Formula, Symmetry, System, Theory, Result
Ni2Si, Pnma, "Co2Si-type structure, axes b < a < c, in tension along [001], other stresses relaxed", r2SCAN meta-GGA, minimum eigenvalue of the acoustic tensor at 17.5% tensile strain 13.1 GPa
Al2Pt, "Fm-3m, cubic", "fluorite structure, uniaxial compression along [110], other stress components relaxed", r2SCAN meta-GGA, effective elastic modulus of the slowest sound wave at a compressive strain of 4% 12.3 GPa; effective elastic modulus of the slowest sound wave at a compressive strain of 5% 11.1 GPa